Calculated properties

crystal; case; method; remark; result
Si(100)-(2×1), with one H on each dimer atom, after adding 2.5 HCl per nm²; one impact of a neutral 25 eV Ar atom, incident along the normal, on a line that passes 0.89 Å from H 0.8 Å below the top and 0.40 Å from Si 2.1 Å below the top, slab at 0 K; PBEsol molecular dynamics; "not checked against measurements; one trajectory, not a mean"; "maximum depth d_max of Ar below the topmost host atom (negative above it) 1.89 Å; maximum recoil energy of any slab atom 12.37 eV"
adsorbate-free TiN(100); one impact of a neutral 50 eV Ar atom, incident at 30° from the normal, on a line that passes 0.06 Å from N at the top and 1.98 Å from Ti 0.2 Å below the top, slab at 0 K; r2SCAN molecular dynamics; one trajectory, not a mean; "maximum depth d_max of Ar below the topmost host atom (negative above it) 0.23 Å; closest-approach distance r_min of the projectile to any nitrogen atom 1.30 Å; closest-approach distance r_min of the projectile to any titanium atom 1.95 Å; highest single-atom titanium recoil energy in the target 6.18 eV; highest single-atom nitrogen recoil energy in the target 18.18 eV"
Cl:Si0.5Ge0.5(100)-2×1 with one terminal Cl on each of the two atoms of every dimer; one impact of a neutral 25 eV Ar atom, incident along the normal, aimed at a point 0.1 Å from the highest Si atom, on a line that passes 0.64 Å from Cl 1.9 Å above the top and 0.10 Å from Si at the top, slab at 0 K; r2SCAN molecular dynamics; one trajectory, not a mean; "maximum depth d_max of Ar below the topmost host atom (negative above it) -2.21 Å; closest-approach distance r_min of the projectile to any chlorine atom 1.67 Å; closest-approach distance r_min of the projectile to any germanium atom 2.70 Å; closest-approach distance r_min of the projectile to any silicon atom 3.02 Å; highest single-atom silicon recoil energy in the target 2.83 eV; highest single-atom germanium recoil energy in the target 1.57 eV"